Calculated properties

bare TiN(100) slab, reaction MoO2Cl2 → MoO2Cl* + Cl* at a full inhibitor layer of butyltrihydroxysilane (bound by Si(nBu)(OH)3 → SiC4H11O3* + ½ H2; 5.6 per nm²), less one molecule per cell,, 1.78 nm² surface unit cell, gas-phase pressure of 10 Pa | transition-state theory on optB88-vdW//r2SCAN+rVV10 (remark: not checked against measurements; from a constrained structure, not a true saddle; with estimated vibrations) | log10 of the rate constant of the reaction from the adsorbed state in s⁻¹ (400 °C): 6.2
amorphous Al2O3 with 7.2 OH per nm², reaction O-[C3H9Si]* + MoCl5 → O-MoCl4* + [C3H9Si]Cl at a full inhibitor layer of (dimethylamino)trimethylsilane (bound by SiMe3(NMe2) + H* → SiC3H9* + C2H7N; 2.7 per nm²), 1.11 nm² cell, gas at 10 Pa | transition-state theory on HSE06-D3(BJ)//r2SCAN+rVV10 (remark: not checked against measurements; one patch of a glass that a learned potential made; the slab has a lower form; with estimated vibrations) | log10 of the rate constant of the reaction from the adsorbed state in s⁻¹ (400 °C): 0.2
methyl-functionalized amorphous SiO2 (model of SiOCH) with 2.8 Si-CH3/nm² and 1.4 OH/nm², reaction benzotriazole → C6H4N3* + H* (by N-H scission, opening one of the surface's Si-O bonds), 1.45 nm² surface unit cell, gas-phase pressure of 10 Pa | transition-state theory on optB88-vdW//r2SCAN+rVV10 (remark: r2SCAN+rVV10 missed its lab check on sticking probabilities; one patch of a glass that a learned potential made; the slab may have a lower form; with estimated vibrations) | log10 of the rate constant of the reaction from the adsorbed state in s⁻¹ (250 °C): -5.8
β-Si3N4(0001) with 6.0 OH and 6.0 NH per nm², reaction O-[C3H9Si]* + MoO2Cl2 → O-MoOCl2(O[C3H9Si])* at a full inhibitor layer of (dimethylamino)trimethylsilane (bound by SiMe3(NMe2) + H* → SiC3H9* + C2H7N; 2.0 per nm²), 1.50 nm² cell, gas at 10 Pa | transition-state theory on optB88-vdW//r2SCAN+rVV10 (remark: not checked against measurements; the slab has a lower form; with estimated vibrations) | log10 of the rate constant of the reaction from the adsorbed state in s⁻¹ (400 °C): -4.6
clean (110) surface of molybdenum, reaction MoCl5 → MoCl4* + Cl* at a full inhibitor layer of butylphosphonic acid (bound by BuPO3H2 → PC4H10O3* + ½ H2; 5.9 per nm²), 1.54 nm² surface unit cell, gas-phase pressure of 10 Pa | transition-state theory on rev-vdW-DF2//r2SCAN+rVV10 (remark: not checked against measurements; each molecule is taken to wait as the bound ion; from a constrained structure, not a true saddle; the adsorbed precursor is ionized, so this holds only at about one per cell; with estimated vibrations) | log10 of the rate constant of the reaction from the adsorbed state in s⁻¹ (400 °C): -47.5
clean (0001) surface of ruthenium, reaction AlMe3 → C3H8Al* + H* (by C-H scission; AlMe3 = trimethylaluminium) at a full inhibitor layer of acetic acid (bound by AcOH → C2H3O2* + ½ H2; 7.6 per nm²), 1.57 nm² surface unit cell, gas-phase pressure of 10 Pa | transition-state theory on rev-vdW-DF2//r2SCAN+rVV10 (remark: not checked against measurements; from a constrained structure, not a true saddle; the inhibitors move aside, over an unknown barrier; with estimated vibrations) | log10 of the rate constant of the reaction from the adsorbed state in s⁻¹ (250 °C): -17.8
a-HfO2 slab with 6.7 surface OH per nm², reaction O-H* + HfCp(NMe2)3 → O-Hf(C5H5)(NMe2)2* + HNMe2 (HfCp(NMe2)3 = (cyclopentadienyl)tris(dimethylamido)hafnium) at a full inhibitor layer of butyltrihydroxysilane (bound by Si(nBu)(OH)3 + OH* → SiC4H11O3* + H2O; 4.2 per nm²), less one molecule per cell,, 1.19 nm² surface unit cell, gas-phase pressure of 10 Pa | transition-state theory on optB88-vdW//r2SCAN+rVV10 (remark: not checked against measurements; a lower path may exist; from a constrained structure, not a true saddle; one patch of a glass that a learned potential made; the reference layer relaxed to a lower form; with estimated vibrations) | log10 of the rate constant of the reaction from the adsorbed state in s⁻¹ (250 °C): -34.7
hydroxylated m-ZrO2(-111), bridging OH coverage 4.5 nm⁻², reaction O-H* + MoCl5 → O-MoCl4* + HCl at a full inhibitor layer of butanethiol (bound by BuSH + OH* → C4H9S* + H2O; 3.0 per nm²), 1.33 nm² surface unit cell, gas-phase pressure of 10 Pa | transition-state theory on rev-vdW-DF2//r2SCAN+rVV10 (remark: not checked against measurements; from a constrained structure, not a true saddle; with estimated vibrations) | log10 of the rate constant of the reaction from the adsorbed state in s⁻¹ (400 °C): 0.3
a-TiO2 slab with 4.1 surface OH per nm², reaction Ru(tmm)(CO)3 → Ru(tmm)(CO)2* + CO (Ru(tmm)(CO)3 = tricarbonyl(trimethylenemethane)ruthenium) at a full inhibitor layer of acetylacetone (enol) (bound by Hacac + OH* → C5H7O2* + H2O; 2.0 per nm²), 1.46 nm² surface unit cell, gas-phase pressure of 10 Pa | transition-state theory on HSE06-D3(BJ)//r2SCAN+rVV10 (remark: not checked against measurements; an unconfirmed saddle; one patch of a glass that a learned potential made; with estimated vibrations) | log10 of the rate constant of the reaction from the adsorbed state in s⁻¹ (250 °C): -7.3
4H-SiC(0001), with one H on each top Si atom, reaction Si-H* + MoO2Cl2 → Si-Cl* + MoHO2Cl, 0.98 nm² cell, gas at 10 Pa | transition-state theory on rev-vdW-DF2//r2SCAN+rVV10 (remark: this method missed its lab check on sticking probabilities; on the hexagonally stacked one of this polytype's two terraces; with estimated vibrations) | log10 of the rate constant of the reaction from the adsorbed state in s⁻¹ (250 °C): -3.3
clean (111) surface of copper, reaction [C4H9S]* + Zr(NMe2)4 → NMe2* + [C4H9S]Zr(NMe2)3 (Zr(NMe2)4 = tetrakis(dimethylamido)zirconium) at a full inhibitor layer of butanethiol (bound by BuSH → C4H9S* + ½ H2; 6.1 per nm²), less one molecule per cell,, 1.48 nm² surface unit cell, gas-phase pressure of 10 Pa | transition-state theory on rev-vdW-DF2//r2SCAN+rVV10 (remark: not checked against measurements; a higher saddle may lie on the way; a surface atom is drawn up, over an unknown barrier; an inhibitor lifts off the surface, over an unknown barrier; from a constrained structure, not a true saddle; the true top may be higher; with estimated vibrations) | log10 of the rate constant of the reaction from the adsorbed state in s⁻¹ (250 °C): -14.1
clean (110) surface of tungsten, reaction AcOH → C2H3O2* + H* (by C-H scission; AcOH = acetic acid), 1.13 nm² surface unit cell, gas-phase pressure of 10 Pa | transition-state theory on optB88-vdW//r2SCAN+rVV10 (remark: r2SCAN+rVV10 missed its lab check on sticking probabilities; the adsorbed molecule has a nearly broken bond) | log10 of the rate constant of the reaction from the adsorbed state in s⁻¹ (250 °C): 4.6
a-Ta2O5 slab with 4.7 surface OH per nm², reaction O-H* + MoCl5 → O-MoCl4* + HCl at a full inhibitor layer of butylphosphonic acid (bound by BuPO3H2 + OH* → PC4H10O3* + H2O; 4.7 per nm²), less one molecule per cell,, 1.27 nm² surface unit cell, gas-phase pressure of 10 Pa | transition-state theory on HSE06-D3(BJ)//r2SCAN+rVV10 (remark: not checked against measurements; from a constrained structure, not a true saddle; one patch of a glass that a learned potential made; the reference layer relaxed to a lower form; the slab has a lower form; with estimated vibrations) | log10 of the rate constant of the reaction from the adsorbed state in s⁻¹ (400 °C): -5.9